First-principles data

Calculations on a 2D form of trigonal Mn₂Ga₂Se₅ (P3̄m1) (1-layer) with DFT (r2SCAN) (remark: not the ground state) yield a maximum site-projected spin moment of 4.525 μB.